Computed values

[scalar-relativistic MP2] isolated system of one neutral cobalt atom and one neutral hafnium atom, lowest electronic state found, head-on collision, vs. center-of-mass energy (remark: not checked against measurements): distance of closest approach r0 at E = 300 eV = 0.837 Å
[r²SCAN+rVV10] clean platinum (111) surface, MoF6 adsorbed, 1.07 nm² surface unit cell (remark: a structure isn't fully relaxed; its electronic state is in doubt): molecular adsorption energy, E(surface + molecule) − E(surface) − E(molecule) = -0.64 eV
[PBE0-D3(BJ)/SMD//B3LYP-D4] attack by the O atom of aqueous NH2OH on SiO2 (modeled by the Si(OSiH3)2(OH)-OSiH3 cluster) with rupture of the Si–O bond, with 3 extra explicit water molecules and 1 M etchant, via an associative route (remark: this method missed its lab check): Gibbs free energy of association of the separated reactants into the reactant complex at 25 °C = 17.6 kJ/mol, G(TS1) − G(separated reactants) for Si–O formation at 25 °C = 43.9 kJ/mol, ΔG(INT1, adduct) at 25 °C relative to separated reactants = 34.3 kJ/mol, second-intermediate free energy referenced to the free reactants (adduct, 25 °C) = 89.9 kJ/mol, G_rel of the product complex (25 °C, reference: infinitely separated reactants) = 43.1 kJ/mol
[rev-vdW-DF2] N(CH3)2* → CH3NCH2* + H* step on the Si-terminated IrSi(011) slab (axes b < a < c) (remark: this method missed its lab check): ETS − EIS, with the adsorbed reactant as initial state = 0.67 eV
[r²SCAN on HSE06 geometries] α-quartz silica (P3221, no. 154), F–P defect pair (F_O–P_Si), charge +1, spin 1/2, about C1 symmetry, nucleus: O with 1 P at 1.55 Å and 1 Si at 1.68 Å, 1.55 Å from the atom with the most spin (remark: this charge is never the stable one; in a test radical the isotropic part was over 25% off the all-electron value): ¹⁷O isotropic hyperfine coupling constant = -43.7 MHz, anisotropic ¹⁷O hyperfine coupling constant b (A∥ = a + 2b) = -19.8 MHz
[RPBE//rev-vdW-DF2] Ni(PF3)4(g) + 2 SiHCl3(g) + 2 H2(g) → NiSi2(s) + 4 PF3(g) + 6 HCl(g) (remark: this method missed its lab check, putting depositions too far uphill): reaction energy (electronic) = 4.78 eV, reaction Gibbs energy at 200 °C with all gaseous species at partial pressures of 1 bar = 0.94 eV, reaction Gibbs energy at 300 °C with all gaseous species at partial pressures of 1 bar = 0.20 eV, reaction Gibbs energy at 400 °C with all gaseous species at partial pressures of 1 bar = -0.53 eV
[r²SCAN] amorphous In-Ga-Zn-O (In:Ga:Zn = 1:3:2), In atom (bonded to 4 O and 1 H; to 5 O without the defect; 1.76 Å from the defect) at an O vacancy holding one H (charge -1; as H on metal; the missing O was bonded to 2 In and 1 Ga; nearest metals Ga at 1.8 Å, In at 1.8 Å, In at 2.0 Å, Ga at 3.2 Å and Ga at 3.2 Å) (remark: such values missed their lab check, which had only other elements; a learned potential made the glass; it may ionize in a larger cell; metals trap two of the electrons, and in HSE06 such forms are almost never as stable as charge +1): quadrupole coupling constant C_Q of ¹¹⁵In = 241 MHz, electric-field-gradient (EFG) asymmetry η = 0.45
[B2GP-PLYP-D3(BJ)//ωB97X-D3(BJ)] the gas-phase dissociative electron attachment e⁻ + BCl2(OtBu) → BCl(OtBu)⁻ (as loosely held pieces) + Cl (remark: not checked against measurements): thermochemical threshold at 0 K = 3.80 eV